Crystal & Symmetry & Case & Theory & Remark & Result \\
\hline
VSe$_2$ & P$\bar{3}$m1 & (0001) plane strained biaxially by +2.25% & WC & - & density of states within about 0.4 eV of the Fermi energy 0.677 states/eV per atom; max. atomic spin moment m$_s$ 0.577 μB \\
orthorhombic RuZrP & - & +0.5% strain applied along the [001] axis & DFT (PBE) & - & density of states within about 0.4 eV of the Fermi energy 0.559 states/eV per atom \\
trigonal Re$_4$S$_2$SeTe$_5$ & P3m1, trigonal & - & DFT-LDA & - & density of states within about 0.4 eV of the Fermi energy 0.778 states/eV per atom \\
ZrVN$_2$Cl & F222 & - & PBEsol+U & doubtful & density of states within about 0.4 eV of the Fermi energy 0.158 states/eV per atom \\
W$_3$TaO$_8$ & Pmmm & (100) plane strained biaxially by -1.5% & revTPSS & - & density of states within about 0.4 eV of the Fermi energy 0.407 states/eV per atom \\
geversite (PtSb$_2$) & - & (001) plane strained biaxially by +1% & DFT (PBE) & - & density of states within about 0.4 eV of the Fermi energy 0.220 states/eV per atom; energy relative to the unstrained structure 3.443 meV per atom; avg. in-plane stress (+ = tension) 2.249 GPa \\
Ti2CN & P-3m1 & - & DFT (PBE) & - & density of states within about 0.4 eV of the Fermi energy 0.293 states/eV per atom \\
ReMo$_2$WS$_8$ & P3m1 & (0001) plane strained biaxially by +2% & PBE+D3(BJ) & doubtful: the average over energy may be far from the value at the Fermi level itself, and can even change the other way & density of states within about 0.4 eV of the Fermi energy 0.259 states/eV per atom \\
ordered NbWS$_{3.5}$Se$_{0.5}$ & Pm & -2.4% strain applied along the [100] axis & GFN1-xTB (tight binding) & doubtful: this method may have relaxed the cell to another structure than the given one & density of states within about 0.4 eV of the Fermi energy 0.524 states/eV per atom; energy relative to the unstrained structure 4.009 meV per atom; uniaxial stress (+ tensile, − compressive) -3.494 GPa \\
NiCoSi$_4$ & C2/m & - & DFT-LDA & - & density of states within about 0.4 eV of the Fermi energy 0.179 states/eV per atom \\
NiPdMn$_2$Sb$_2$ & P$\bar{6}$2m & - & DFT (PBE) & - & density of states within about 0.4 eV of the Fermi energy 0.647 states/eV per atom; spin polarization around the Fermi energy -26.64 %; max. atomic spin moment m$_s$ 3.525 μB \\
ordered Nb$_{0.25}$Ta$_{0.75}$O$_2$ & P4/mmm & - & rSCAN & doubtful & density of states within about 0.4 eV of the Fermi energy 0.869 states/eV per atom \\